Calculated properties

ScHf2N [P3m1], (10-12) surface; DFT-r2SCAN; surface energy 1.88 J/m2
MgCd2ZnSe4 [I-4, No. 82]; DFT-r2SCAN; average volume per atom 26.5 Å3/atom
Sr7HgO8 [Fm-3m, No. 225]; DFT-r2SCAN; heat of formation -2.64 eV per atom
CrB [Pnma, No. 62]; DFT-r2SCAN; density 6.17 g/cm³; energy above the convex hull of competing phases 30 meV/atom; cohesive energy per atom 5.21 eV per atom; DOS(EF) 0.86 per eV per atom; vs observed: CrB (orthorhombic, Cmcm): density = 6.17 g/cm³
tetragonal CuO [I4/mmm]; r²SCAN+U+rVV10; largest atomic magnetic moment 0.65 μ_B; saturation magnetization 0.00 T; ferromagnetic stabilization energy relative to the lowest competing magnetic order -149.5 meV per magnetic atom; vs observed: CuO (C2/c): ordered moment = 0.65 μB (for Cu)
Rb6PtAu5SnSb3 [Pm]; r²SCAN+rVV10; density 6.97 g/cm³; cohesive energy per atom 3.04 eV per atom
Mg8Hg3Al2Se12S2 [P-4m2, No. 115]; DFT-HSE06; calculated direct band gap 1.62 eV; bandgap calculated with spin–orbit coupling (SOC) 1.59 eV
Ba3AuO4 [Pmma]; r²SCAN+rVV10; average volume per atom 18.9 Å3/atom
Mg2ZnO3 [C2/m, No. 12], (10-1) face; DFT-r2SCAN; surface energy 1.00 J/m2
SnF2 [Pbcn, No. 60]; DFT-r2SCAN; bulk modulus 15 GPa; vs observed: SnF2 (monoclinic, C2/c): bulk modulus = 17.19 GPa (single crystal, 293 K, adiabatic, Hill average of single-crystal constants, ultrasonic pulse)
Tl4TiS4 [P21/c, No. 14]; r²SCAN+rVV10; bulk modulus 23 GPa
Pd8AsS7 [P1, No. 1]; DFT-r2SCAN; heat of formation -0.40 eV per atom
Ti5NbN4 [Pmmm]; DFT-r2SCAN; calculated energy band gap 0.00 eV
RhCuAl2 [Cmme, No. 67], (221) face; DFT-r2SCAN; surface energy 1.90 J/m2
Mg2RuBr6 [R-3]; r²SCAN+rVV10; net magnetization 0.00 μ_B/atom
ScHfCu2As3 [R3m, No. 160]; DFT-r2SCAN; bulk modulus 109 GPa
B1 YTe; r²SCAN+rVV10; net magnetization 0.00 μ_B/atom
SnCl4 [P21/c, No. 14], (10-1) face; r²SCAN+rVV10; surface energy 0.11 J/m2
Be4BPS4 [Pmn21, No. 31], Li_Be; the study of a defect (r²SCAN, against HSE06's band edges, with one trapped carrier's self-interaction removed); ΔHf of the defect at EF = E_VBM + Eg/2 in its most favorable growth limit 0.56 eV
BaPbTe2 [R-3m, No. 166]; DFT-HSE06; calculated direct band gap 2.23 eV; bandgap calculated with spin–orbit coupling (SOC) 1.42 eV
Ge3N4 [P-6, No. 174]; DFT-HSE06; calculated direct band gap 2.95 eV
Tb2CdS4 [Pnma, No. 62]; DFT-r2SCAN; bulk modulus 66 GPa
NaTa7W6Bi2 [P4/mmm, No. 123]; DFT-r2SCAN; density 15.49 g/cm³; energy above the convex hull of competing phases 77 meV/atom; cohesive energy per atom 6.87 eV per atom; DOS(EF) 0.54 per eV per atom
AlF3 [P-1, No. 2]; DFT-HSE06; calculated direct band gap 8.91 eV; vs observed: AlF3 (R-3c): band gap = 11.0 eV (approximate value)